Simulation summary

Within DD-r²SCANH with spin-orbit coupling, Pb₃S₂I₂ [R3̄m, #166] is found to have an excess of the smallest direct bandgap over the fundamental bandgap at the DD-r2SCANH level of 0.00 eV.

Within DFT (PBE), Li₂ZnSiO₄ [Pc, #7] is found to have a formation energy from the elements of -2.3 eV/atom.

NbRuAs [F-43m] was studied in DFT (PBEsol), where its magnetic moment equals 0.0 μB/atom.

Co3MnSe8 [R-3] was studied in DFT (r2SCAN), where its max. atomic moment equals 4.25 Bohr magnetons, its net magnetization equals 0.43 T, its abs((N_↑ − N_↓)/(N_↑ + N_↓)) at E_F equals 100 % and its energy by which FM order is favored over the best competing order equals 82 meV per magnetic atom.

Mn2NiPtSb2 [I-42d] was studied in DFT (r2SCAN), where its formation energy from the elements equals -0.5 eV/atom.

Within DFT (r2SCAN), Fe₃PdB [Pm3̄m, #221] is found to have a max. atomic moment of 2.72 Bohr magnetons, a net magnetization of 1.67 T, an abs((N_↑ − N_↓)/(N_↑ + N_↓)) at E_F of 61 % and an energy by which FM order is favored over the best competing order of 135 meV per magnetic atom. Measurements on Fe3PdB (amorphous) find a saturation moment per atom of 1.42 μB (4.2 K, total moment divided by Fe atoms, vibrating sample magnetometer).

Within hybrid DFT (HSE06), Ba3PtI4 [P-3m1] is found to have a theoretical E_g of 2.8 eV.

Within DFT (r2SCAN), Ca3C3S [Cm] is found to have a formation energy from the elements of -0.8 eV/atom.